Simulation summary

compound  symmetry  system  functional  remark  result
NbRhAu  I4mm  (110) surface, 11.9 Å film  r2SCAN  -  average DOS within approximately ±0.2 eV of the Fermi level 0.594 states/eV per atom
BaInP(110) slab  #129  9.6-Å-thick slab  GAM  -  average DOS within approximately ±0.2 eV of the Fermi level 0.272 states/eV per atom
ScHf2Zn9  -  film, in (100) orientation,, ~8 Å thick, indexed on the ordered crystal's axes, outermost Zn replaced by Ag  r2SCAN  -  average DOS within approximately ±0.2 eV of the Fermi level 0.675 states/eV per atom
BaCu2Al  P63/mmc  (10-10) surface, 7.4 Å film  r2SCAN  -  average DOS within approximately ±0.2 eV of the Fermi level 0.518 states/eV per atom
Ti6MoCo5  Immm  (001) surface, 12.6 Å film  r2SCAN  doubtful  average DOS within approximately ±0.2 eV of the Fermi level 0.640 states/eV per atom; spin polarization near the Fermi level 7.05 %; largest atomic spin magnetic moment 1.313 Bohr magnetons
SrRuRhP2(100) slab  #119  5.9-Å-thick slab  r²SCAN+SOC  -  average DOS within approximately ±0.2 eV of the Fermi level 0.668 states/eV per atom
MgTiAuAg(110) slab  #216  11.4-Å-thick slab  r²SCAN+rVV10  -  average DOS within approximately ±0.2 eV of the Fermi level 0.624 states/eV per atom
BaZnIn3  #107  -  r²SCAN+rVV10  -  average DOS within approximately ±0.2 eV of the Fermi level 0.330 states/eV per atom
LuRhSn  P-62m  (10-10) surface, 13.0 Å film  PBEsol  doubtful  average DOS within approximately ±0.2 eV of the Fermi level 0.661 states/eV per atom
YSc2Hf3N6  C2/m  (010) surface, 9.6 Å film  PBEsol  -  average DOS within approximately ±0.2 eV of the Fermi level 0.473 states/eV per atom
MgRuGa  -  film, in (100) orientation,, ~10 Å thick, indexed on the ordered crystal's axes, outermost Ga replaced by Zn  r2SCAN  -  average DOS within approximately ±0.2 eV of the Fermi level 0.697 states/eV per atom
LaRhSn2  Cmcm  (001) surface, 4.6 Å film  r2SCAN  -  average DOS within approximately ±0.2 eV of the Fermi level 0.768 states/eV per atom